According to HSE12s, RuCo8 in I4/mmm, no. 139 (remark: doubtful: the cell isn't fully relaxed) has an electronic DOS in a window of about ±0.2 eV centered on the Fermi energy of 0.322 states/eV per atom, a spin polarization near EF of -36.67 % and a highest spin moment of any atom of 2.411 Bohr magnetons.
At the WC level, Pb2Ba in P-3m1, no. 164 shows a formation enthalpy of -0.56 eV per atom.
According to PBEsol, Ga6AuCa in P4/mmm, no. 123 (biaxial ε∥ = -1.5%, (001) plane) (remark: doubtful: the k-mesh, or the interpolation on it, may be too coarse) has an electronic DOS in a window of about ±0.2 eV centered on the Fermi energy of 0.269 states/eV per atom.
According to r²SCAN, Ti5Co6Ni in Immm (+2.25% shear strain between [010] and [100]) has a nearest-neighbor distance averaged over all atoms of 2.449 Å, a shortest bond length from Co to its first coordination sphere of 2.407 Å and a longest Co–X distance (X = first-shell neighbor) of 2.913 Å.
According to LDA, PbB2ZrO6 in R-3, no. 148 has an effective mass of electrons of 0.76 m₀.
According to rev-vdW-DF2, Hf2CSe in P63/mmc (+2.4% biaxial strain in the (0001) plane) has a calculated band gap of 0.00 eV.
According to r²SCAN, Sr4CuAuSb2 in P4/mmm has a cell volume per atom of 30.5 A^3/atom.
At the LDA level, BaCaGeS4 in P21/m shows a calculated band gap of 2.20 eV.